Computed values

compound, symmetry, theory, bulk modulus [GPa], measured
GaAl4P5, I-4, PBEsol, 87, -
ordered BaSe0.25S0.75, "Pm-3m, #221", PBEsol+D3, 46, -
Hg4SeTe3, Pmm2, PBEsol, 44, -
AuAgMg2, "P4/mmm, #123", PBEsol, 84, -
GaP, -, PBEsol, 85, "bulk modulus = 88.8 GPa (single crystal, 300 K, from single-crystal elastic constants)"
ScYLa2O6, "Pm, #6", MACE-MPA-0 (machine-learned potential), 79, -
ordered Mg0.25Cd0.75O, "Pm-3m, #221", CHGNet 0.3.0 (machine-learned potential), 132, -
Al5InP5As, R3, GFN1-xTB (tight binding), 68, -
LiI3O8, P-4, SevenNet-0 (machine-learned potential), 19, -
GaAl4Sb5, R3m, MACE-MPA-0 (machine-learned potential), 53, -
IrCo, "P4/mmm, #123", PET-OMat-S (machine-learned potential), 221, -
Ti6CN5, P2/m, PET-MAD-S 1.6 (machine-learned potential), 249, -
NiFe2CrTi4, "R3m, #160", PBE, 177, -
In3P2Sb, "P3m1, #156", PET-MAD-S 1.6 (machine-learned potential), 56, -
Zn2CdMg2O5, "R3m, #160", SevenNet-0 (machine-learned potential), 112, -
Y2PN, "P4/mmm, #123", PET-OMat-S (machine-learned potential), 108, -
ordered Zr0.5Ti0.5Si, "Pmn21, #31", PET-MAD-S 1.6 (machine-learned potential), 132, -
La2AlGaO6, R-3, MACE-MPA-0 (machine-learned potential), 180, -
NiPtSi, P-62m, MACE-MPA-0 (machine-learned potential), 199, -
W6Ta, "C2/m, #12", EAM (force field), 288, -
ordered ZnS0.6Te0.4, "C2, #5", Stillinger-Weber (force field), 88, -
Zr3HfGe2Si6, "C2, #5", PET-OMat-S (machine-learned potential), 119, -
Zr3HfSr2Ba2O12, "P-1, #2", MACE-MPA-0+D3(BJ) (machine-learned potential), 153, -
CoMnP2, Pmn21, PET-OMat-S (machine-learned potential), 172, -